Calculated properties

1. InTi3N2 [P6_3/mmc, #194]: HSE06 density of states within about 0.4 eV of the Fermi energy 0.417 states/eV per atom
2. CdZn3La2 [P-6m2, #187]: LDA+SOC density of states within about 0.4 eV of the Fermi energy 0.924 states/eV per atom
3. Al3GaLa [Fmm2, #42]: PBEsol+SOC density of states within about 0.4 eV of the Fermi energy 0.464 states/eV per atom
4. In2NSb [P3m1]: r²SCAN (remark: doubtful) density of states within about 0.4 eV of the Fermi energy 0.355 states/eV per atom
5. Ta2V2Si4Sb3P [I4mm]: BEEF-vdW density of states within about 0.4 eV of the Fermi energy 0.327 states/eV per atom, formation energy referenced to the P4mm phases of TaVSi2Sb2 and TaVSi2P2 67.28 meV per atom
6. In2WSbO8 [Cmmm, #65]: MS1 density of states within about 0.4 eV of the Fermi energy 0.111 states/eV per atom
7. Ta2NbC3 [C2/m, #12]: HSE06 density of states within about 0.4 eV of the Fermi energy 0.270 states/eV per atom, highest phonon frequency at q = 0 for the cell used in the calculation 694.0 cm-1
8. Al2TiSr3O9 [P-3m1, #164], +1% isotropic strain within the (0001) plane: HSE06 density of states within about 0.4 eV of the Fermi energy 0.406 states/eV per atom, strain energy 2.443 meV per atom, average in-plane stress (tensile positive) 3.400 GPa
9. GaPt5 [P-1, #2]: r²SCAN density of states within about 0.4 eV of the Fermi energy 0.822 states/eV per atom, highest phonon frequency at q = 0 for the cell used in the calculation 188.6 cm-1
10. In6Cd3Hf2La [C2/m, #12]: HSE06 density of states within about 0.4 eV of the Fermi energy 0.309 states/eV per atom
11. V3Zn6Al2Ga [C2/m]: LDA density of states within about 0.4 eV of the Fermi energy 0.431 states/eV per atom
12. ZnCaBa2 [Cmm2, #35]: BEEF-vdW density of states within about 0.4 eV of the Fermi energy 1.243 states/eV per atom
13. HfVPt2 [Imma]: HSE06 density of states within about 0.4 eV of the Fermi energy 0.545 states/eV per atom, highest phonon frequency at q = 0 for the cell used in the calculation 253.7 cm-1
14. Ti6Cd2LiC3 [Cm, #8]: GGA-PBEsol density of states within about 0.4 eV of the Fermi energy 0.715 states/eV per atom, highest phonon frequency at q = 0 for the cell used in the calculation 687.1 cm-1, formation energy referenced to the R3m phases of LiTi2C and CdTi2C -22.52 meV per atom
15. MnPdLaGe2 [F222, #22]: HISS density of states within about 0.4 eV of the Fermi energy 0.234 states/eV per atom, electron spin polarization in an energy window around EF 6.55 %, largest atomic spin magnetic moment 4.407 Bohr magnetons
16. Nb5TiC3 [P31m, #157]: GGA-PBEsol density of states within about 0.4 eV of the Fermi energy 0.601 states/eV per atom, highest phonon frequency at q = 0 for the cell used in the calculation 659.5 cm-1
17. La3Y3Zn3Al2Ga [Imm2]: TM density of states within about 0.4 eV of the Fermi energy 0.746 states/eV per atom
18. Al4Mn4Si3Ge [I4mm, #107]: r²SCAN density of states within about 0.4 eV of the Fermi energy 0.314 states/eV per atom, electron spin polarization in an energy window around EF 25.69 %, highest phonon frequency at q = 0 for the cell used in the calculation 412.5 cm-1, largest atomic spin magnetic moment 2.372 Bohr magnetons, formation energy referenced to the P4/nmm phases of MnAlGe and MnAlSi 3.276 meV per atom
19. Nb3SeO8 [C2/m, #12]: r2SCAN+D3(BJ) density of states within about 0.4 eV of the Fermi energy 0.568 states/eV per atom
20. ZrHfCa2Sb2P2 [P2/m, #10]: LDA density of states within about 0.4 eV of the Fermi energy 0.216 states/eV per atom
21. SnTi4GeAs2Te4 [I-42m, #121], pressurized to 1.5 GPa: LDA density of states within about 0.4 eV of the Fermi energy 0.504 states/eV per atom
22. Nb6Pt3CuNi2 [C2/m]: GGA-PBEsol density of states within about 0.4 eV of the Fermi energy 0.690 states/eV per atom
23. Heusler AlPd2Hf [Fm-3m, #225]: LDA (VWN) density of states within about 0.4 eV of the Fermi energy 0.552 states/eV per atom
24. ThCr2Si2-type Ir2GdSi2, -1% isotropic strain within the (001) plane: MGGAC density of states within about 0.4 eV of the Fermi energy 0.293 states/eV per atom, largest atomic spin magnetic moment 6.896 Bohr magnetons